Simulation summary

Within DFT (r2SCAN), Sc15RhMo8O48 in Fmm2 is found to have an E_f of -3.0 eV atom⁻¹.
Nd4C2O in R-3m was studied in r²SCAN+D4 (remark: 4f moments left out), where its total magnetic moment per atom equals 0.0 μB/atom.
Within DFT (r2SCAN), the (10-10) surface of SrAg2In3 in P6/mmm (slab: large) is found to have an OH adsorption energy (r2SCAN) of -1.55 eV.
Within DFT (r2SCAN), Al2Hf5N3 in R-3m is found to have an elongation of the equilibrium crystal shape of 1.26, a Wulff shape flatness of 1, a largest {hkl} Wulff area fraction of 36 %, an average surface energy γ_avg of the Wulff particle of 1.94 J/m^2, an energy of formation for a particle 5 nanometres in size of -1.083 eV atom⁻¹ and a sphericity Ψ of the equilibrium particle shape of 0.93.
Within DFT (r2SCAN), Lu2V2O7 in C2/m is found to have a shear modulus of 47 GPa and a Young's modulus E of 126 GPa.
Within DFT (r2SCAN), ScMo2O6(210) surface in P4_2/mnm is found to have a surface energy per unit area of 0.9 J/m^2.
Within DFT (r2SCAN), Gd11Al20SbO48(011) surface in F222 is found to have a surface energy per unit area of 1.5 J/m^2.
Within DFT (r2SCAN), Ca2Ge3O8 in C2/m is found to have an average volume per atom of 12 Å^3/atom.